DFT results

[DFT-r2SCAN] Ag3ScSb3Se8 (No. 166): absorption cross section per unit volume of a small sphere in water from 400 to 700 nm = 8.1 μm²/μm³, absorption cross section per unit volume of a small sphere in water from 700 to 1350 nm = 2.6 μm²/μm³
[r2SCAN+rVV10 shifted to the HSE06 gap] BaGa2SnS6 (No. 15): calculated absorption edge offset above E_g = 0.07 eV, photon energy hν at the 10 per micron onset of direct absorption = 2.83 eV, direct optical absorption coefficient α at λ = 589 nm = 3.4 per μm, ideal solar cell efficiency for a 0.5 μm thick absorber with direct absorption only = 29.0 %
[DFT-r2SCAN] La2PtAg3 (No. 25): (ρλ)_max (worst transport axis) = 18.9 ×10⁻¹⁶ Ω m²
[DFT-HSE06] CoP (No. 36): calculated direct band gap = 0.56 eV, calculated E_g (with SOC) = 0.44 eV, calculated minimum vertical band gap in the presence of SOC = 0.55 eV
[DFT-r2SCAN] Ba2PtZn3Sn4 (No. 115): Ba 5d contribution to N(E_F) in states per eV per Ba atom = 0.45, Pt 5d contribution to N(E_F) in states per eV per Pt atom = 0.39, Zn 3d contribution to N(E_F) in states per eV per Zn atom = 0.011, Sn 5s contribution to N(E_F) in states per eV per Sn atom = 0.057, Sn 5p contribution to N(E_F) in states per eV per Sn atom = 0.49
[DFT-r2SCAN] YPtSn (No. 62): volume = 21.8 Å3/atom
[DFT-r2SCAN] MgZrMo3O12 (Pna21): m_e*[001] = 1.3 m₀, electron effective mass along the a axis = 2.8 m₀, electron effective mass along the b axis = 2.9 m₀
[DFT-r2SCAN] Tm3Cu4Si4 (No. 71): (ρλ)_max (worst transport axis) = 47.4 ×10⁻¹⁶ Ω m²